Compound & Space group & Method & Result \\
\hline
SrCu2Al & R3m & DFT (r2SCAN) & formation energy per atom -0.18 eV/atom \\
VNiRuAl & F$\bar{4}$3m & DFT (r2SCAN) & V 3d partial density of states at the Fermi level per eV per V atom 0.46; Ni 3d partial density of states at the Fermi level per eV per Ni atom 0.093; Ru 4d partial density of states at the Fermi level per eV per Ru atom 0.19; Al 3p partial density of states at the Fermi level per eV per Al atom 0.086 \\
MgCo$_4$Sn$_6$ & I$\bar{4}$2m & DFT (r2SCAN) & volume per atom 18.4 Å³/atom \\
Sc$_7$Cl$_{10}$ & C2/m & DFT (r2SCAN) & stiffness matrix element C$_{11}$ 22.8 GPa; stiffness matrix element C$_{12}$ 10.6 GPa; stiffness matrix element C$_{13}$ 9.0 GPa; stiffness matrix element C$_{22}$ 83.1 GPa; stiffness matrix element C$_{23}$ 12.9 GPa; stiffness matrix element C$_{33}$ 29.5 GPa \\
In$_3$Ga$_9$Sn$_2$ & Immm & DFT (r2SCAN) & intensity reflection coefficient at 450 nm 85 %; intensity reflection coefficient at 550 nm 85 %; intensity reflection coefficient at 633 nm 85 %; intensity reflection coefficient at 650 nm 85 % \\
Mg3PdAu2Ga3 & P-62m & DFT (r2SCAN) & 4d-projected electron count per Pd site in the occupied bands 9.3; Pd 4d-band center vs. E$_F$ (occupied states) -3.80 eV; 5d-projected electron count per Au site in the occupied bands 9.7; Au 5d-band center vs. E$_F$ (occupied states) -5.32 eV; 4s-projected electron count per Ga site in the occupied bands 1.4; Ga 4s-band center vs. E$_F$ (occupied states) -6.39 eV \\
NaSr$_3$RuO$_6$ & R$\bar{3}$c & DFT (r2SCAN) & E$_{hull}$ 0.0 meV per atom; cohesive energy 5.14 eV/atom; D$_{calc}$ 5.20 g/cm3 \\
C12H14CoLiN10O2 & C2/c & r2SCAN+rVV10 & energy separation ΔE to the next valence band 0.00 eV \\
C12H10CdCl2N6S2 & P2/c & r2SCAN+rVV10 shifted to the HSE06 gap & refractive index along the c axis at 589 nm 1.15; refractive index n$_b$ at 589 nm 1.60; refractive index along a* (λ = 589 nm) 2.17 \\
CaNiGe & P2$_1$/c & DFT (r2SCAN) & EFG tensor eigenvalue V$_{zz}$ for Ca -1.08 ×10²¹ V/m²; electric field gradient asymmetry η at the calcium nucleus 0.22; size of the Ca NMR quadrupolar coupling C$_Q$ 1.06 MHz; highest Ca NQR frequency 0.227 MHz; EFG tensor eigenvalue V$_{zz}$ for Ni -1.65 ×10²¹ V/m²; electric field gradient asymmetry η at the nickel nucleus 0.60 \\
Rb$_2$Na$_3$InO$_4$ & Pnnm & DFT (r2SCAN) & formation energy per atom -1.53 eV/atom \\
MnC4H4O4·4H2O & P-1, #2 & r2SCAN+U+rVV10 shifted to the HSE06 gap & direct absorption onset at α = 1 μm⁻¹ 5.69 eV; calculated optical absorption onset relative to E$_g$ 0.35 eV; direct absorption onset at α = 10 μm⁻¹ 5.98 eV; absorption coefficient at 589 nm from direct transitions 0.00 per μm; ideal solar conversion efficiency of a 0.5 micron thick PV cell without phonon-assisted absorption 0.0 % \\